DFT results

Task: estimate the rev-vdW-DF2 result for the reaction Al(dmap)Cl* → Al(dmap)* + Cl* on Al/Cu-terminated η2-CuAl(001) (axes b < c < a) (dmap: 1-dimethylamino-2-propoxide) (remark: this method puts whole depositions too far uphill).
Answer: Δ_rE for separately adsorbed species 0.14 eV

Q: What does rev-vdW-DF2 give for H2* dissociation to 2 H* on RhAl(110) (Al/Rh termination, 13.8 H/nm² precoverage) (cell cross-section 1.01 nm^2) (remark: not checked against measurements)?
A: The Δ_rE for separately adsorbed species is -0.05 eV.

Q: What does rev-vdW-DF2 give for the surface dissociation step Hf(NH3)Br3* + * → Hf(NH2)Br3* + H* on Hf/N-terminated HfN(100) (remark: this method puts whole depositions too far uphill)?
A: The Δ_rE for separately adsorbed species is -1.70 eV.

Q: What does rev-vdW-DF2//r2SCAN+rVV10 give for the etch step (*Ge)(*Si)GeCl2 + Cl(g) → (*Ge)GeCl3 + *Si• (Cl• breaking the Ge-Si back bond, from the Ge side; once the site has reacted with 1 Cl2) on Si0.5Ge0.5(100)-(2×1), with one Cl on each dimer atom (at a site where one Ge atom starts bonded to Cl at 2.18, Cl at 2.27, Si at 2.44, Ge at 2.53 Å, 1.22 nm² cell) (remark: not checked against measurements; includes the strain of a crowded layer; one random arrangement of the alloy; the path was followed in a higher electronic state; without the halogen atom's spin-orbit coupling)?
A: The ΔE_rxn (separated reactants → product) is -2.09 eV.

Q: What does rev-vdW-DF2//r2SCAN+rVV10 give for the etch step *OH + *OH → *O + H2O(g) (H2O forming from OH and a neighbouring OH; once the site has reacted with 2 HBr) on bare bixbyite Y2O3(111) (1.94 nm² cell) (remark: not checked against measurements; other bonds change too; the initial surface may have a lower form)?
A: The reaction energy (to the separated products, at the best site found) is 2.90 eV.

Task: estimate the HSE06-D3(BJ)//r2SCAN+rVV10 result for the etch step (*Si)(*SiH)2SiH + H(g) → Si-H-Si, with the radical bridging the two atoms whose bond has parted (H• breaking the Si-Si chain bond) on Si(110), with one H on each top Si atom (1.25 nm² cell) (remark: not checked against measurements).
Answer: ΔE (separated reactants → product) -0.35 eV

Q: What does optB88-vdW//rev-vdW-DF2 give for the elementary step CHCHCH* + * → C2H2* + CH* on Al-terminated NiAl(100) (remark: not checked against measurements)?
A: The Δ_rE for separately adsorbed species is 0.25 eV.

Task: estimate the optB88-vdW//rev-vdW-DF2 result for the surface dissociation step SiCl2F2* + * → SiClF2* + Cl* on Si/Ti-terminated Ti5Si3(0001) (remark: not checked against measurements; the program warned about an electronic state).
Answer: Δ_rE for separately adsorbed species -1.80 eV

Task: estimate the optB88-vdW//rev-vdW-DF2 result for the step SiH4* + Br* → SiH3* + HBr* on the C54 TiSi2(131) surface terminated by Si/Ti (setting a < b < c) (remark: not checked against measurements).
Answer: Δ_rE for separately adsorbed species 1.19 eV

Task: estimate the optB88-vdW//rev-vdW-DF2 result for AlCl3(ads) → AlCl2(ads) + Cl(ads) on the Rh(100) surface (remark: this method puts whole depositions too far uphill).
Answer: Δ_rE for separately adsorbed species -0.36 eV

Q: What does PBE0-D3(BJ) on r2SCAN+rVV10 geometries give for the reaction Se-Se + H2O → Se-OH + H-Se of one molecule with one Se-Se bond in amorphous As2Se3 network (mean from a sample of 3 typical bonds) (remark: the same calculation in r2SCAN+rVV10 missed its lab check on reaction energies; a learned potential made the glass; many such bonds gave no path)?
A: The reaction energy ΔE referenced to the isolated molecule and the bare glass, negative if favorable is 1.16 eV.

Task: estimate the r2SCAN+rVV10 result for the reaction H* + H* → H2(g) (recombinative desorption) at a threefold atom at the trench's edge and the dimer atom that it bears (In-H and As-H) on β2 phase of the otherwise clean InAs(001)-(2×4) surface (periodic surface cell, 2.96 nm²) (remark: not checked against measurements).
Answer: E_rxn to fully separated products 0.04 eV, reaction energy, final state = products on the surface before desorption -0.03 eV and energy required to desorb the gaseous product 0.07 eV

Q: What does r2SCAN+rVV10//rev-vdW-DF2 give for *CH3N(CH3)CH2CHN(CH3)CH3 decomposition to *CH3N(CH3)CHCH2 + *N(CH3)2 over the Ni/Si-terminated (010) facet of NiSi (lattice constants b < a < c) (remark: not checked against measurements)?
A: The Δ_rE for separately adsorbed species is -0.97 eV.

Q: What does rev-vdW-DF2 on r2SCAN+rVV10 geometries give for the reaction Nb-O + HF → Nb-F + H-O of one molecule with one Nb-O bond in amorphous Nb2O5 network (scissile bond of 1.88 Å chosen to give a low-energy product, attacked Nb center 5-fold coordinated by O, departing O 2-fold by Nb with a bond angle of 99°) (remark: the same calculation in r2SCAN+rVV10 missed its lab check on reaction energies; a learned potential made the glass; other bonds change too; the search is unsure in glasses with a metal; the molecule splits at another bond first; the attacked bond doesn't fully break)?
A: The reaction energy ΔE referenced to the isolated molecule and the bare glass, negative if favorable is -1.37 eV.

Q: What does RPBE//rev-vdW-DF2 give for NH3(ads) → NH2(ads) + H(ads) on Ru(10-15) with 1.2 nm⁻² of preadsorbed 2,3-dimethylbutadiene (1.69 nm² cell, dmbd: 2,3-dimethylbutadiene) (remark: not checked against measurements)?
A: The Δ_rE for separately adsorbed species is -0.66 eV.

Task: estimate the RPBE//rev-vdW-DF2 result for the surface dissociation step SiICH2CHCH2* + * → SiCH2CHCH2* + I* on Co/Si-terminated CoSi2(110) (remark: not checked against measurements; the surface itself rearranges).
Answer: Δ_rE for separately adsorbed species -0.16 eV